First-principles data

With r²SCAN+rVV10, we obtain for La2GaSb (space group Cmcm) (remark: metallic, and in good metals electrons carry most of the heat) a B/G of 1.84, a speed of longitudinal sound waves of 3.82 km s⁻¹, a speed of sound (transverse waves) of 2.15 km s⁻¹, a Debye-averaged speed of sound of 2.39 km s⁻¹, a T$_D$ of 224 K and a minimum lattice contribution to the thermal conductivity of 0.45 W m⁻¹ K⁻¹.
Calculations on orthorhombic La$_2$NiRh (space group Amm2, no. 38) with r2SCAN (remark: metallic, and in good metals electrons carry most of the heat) yield a B/G of 4.01, a speed of longitudinal sound waves of 3.41 km s⁻¹, a speed of sound (transverse waves) of 1.48 km s⁻¹, a Debye-averaged speed of sound of 1.67 km s⁻¹, a T$_D$ of 174 K and a minimum lattice contribution to the thermal conductivity of 0.44 W m⁻¹ K⁻¹.
With r2SCAN, we obtain for Ag2AsS2 (space group Pc) a B/G of 3.21, a speed of longitudinal sound waves of 3.42 km s⁻¹, a speed of sound (transverse waves) of 1.60 km s⁻¹, a Debye-averaged speed of sound of 1.80 km s⁻¹, a T$_D$ of 193 K and a minimum lattice contribution to the thermal conductivity of 0.48 W m⁻¹ K⁻¹.
Calculations on B8 MgTe with r²SCAN+rVV10 yield a B/G of 2.04, a speed of longitudinal sound waves of 4.21 km s⁻¹, a speed of sound (transverse waves) of 2.29 km s⁻¹, a Debye-averaged speed of sound of 2.56 km s⁻¹, a T$_D$ of 257 K and a minimum lattice contribution to the thermal conductivity of 0.56 W m⁻¹ K⁻¹.